Simulation summary

gaseous n-C3F7, name: heptafluoropropyl radical by binary-encounter-Bethe (BEB) theory on G0W0 levels//ωB97X-D3(BJ) (remark: this method missed its lab check) → σ_max (total electron-impact ionization) 12.3 Å²
gaseous Si(NMe2)3(NEtMe), name: tris(dimethylamino)(ethylmethylamino)silane by binary-encounter-Bethe (BEB) theory on G0W0 levels//ωB97X-D3(BJ) (remark: this method missed its lab check) → σ_max (total electron-impact ionization) 41.3 Å²
gaseous In(OH2), name: aquaindium by binary-encounter-Bethe (BEB) theory on Hartree-Fock orbitals with an ωB97M-V threshold (remark: this method missed its lab check) → σ_max (total electron-impact ionization) 8.08 Å²
gaseous ZnPh2, name: diphenylzinc by binary-encounter-Bethe (BEB) theory on G0W0 levels//ωB97X-D3(BJ) (remark: this method missed its lab check) → σ_max (total electron-impact ionization) 31.2 Å²
gaseous InI2, name: indium diiodide by binary-encounter-Bethe (BEB) theory on Hartree-Fock orbitals with an ωB97M-V threshold (remark: this method missed its lab check) → σ_max (total electron-impact ionization) 14.5 Å²
gaseous GaH3(AsH3), name: (arsine)trihydridogallium by binary-encounter-Bethe (BEB) theory on G0W0 levels//ωB97X-D3(BJ) (remark: this method missed its lab check) → σ_max (total electron-impact ionization) 9.85 Å²
gaseous W(CO)5(PMe3), name: pentacarbonyl(trimethylphosphine)tungsten by binary-encounter-Bethe (BEB) theory on G0W0 levels//ωB97X-D3(BJ) (remark: not checked against measurements) → σ_max (total electron-impact ionization) 34.9 Å², electron energy E_max at peak ionization cross section 78 eV
gaseous InBr3(SMe2), name: tribromo(dimethyl sulfide)indium by binary-encounter-Bethe (BEB) theory on G0W0 levels//ωB97X-D3(BJ) (remark: this method missed its lab check) → σ_max (total electron-impact ionization) 26.7 Å²